Computed values

When LuScTi$_2$O$_7$ [C2] is calculated with r2SCAN, the average distance d$_{avg}$ from Lu to the 6 nearest atoms is 2.214 Å and the average distance d$_{avg}$ from Sc to the 6 nearest atoms is 2.132 Å.